## monoclinic rubidium sodium cerium oxide RbNaCeO3 (P21/m)
r2SCAN results
volume: 18.4 Å³ per atom

## monoclinic barium technetium fluoride Ba2TcF8 (C2/m)
HSE06 results
calculated band gap: 4.30 eV

## monoclinic calcium cerium zirconium phosphide Ca2CeZrP4 (P2/m)
r2SCAN shifted to the HSE06 gap results
refractive index at long wavelengths: 4.13
electronic permittivity: 17.0
refractive index at 589 nm: 3.17
birefringence at long wavelengths: 0.566
birefringence at 589 nm: 0.213
onset of direct absorption at 1 per μm: 0.66 eV

## Sc3TaFe8 (R3m)
r2SCAN results
electrons per atom (filled shells, Sc 3d): 2.0
band centre from the Fermi level (filled shells, Sc 3d): -1.79 eV
electrons per atom (filled shells, Ta 5d): 4.1
band centre from the Fermi level (filled shells, Ta 5d): -2.43 eV
electrons per atom (filled shells, Fe 3d): 6.8
band centre from the Fermi level (filled shells, Fe 3d): -2.37 eV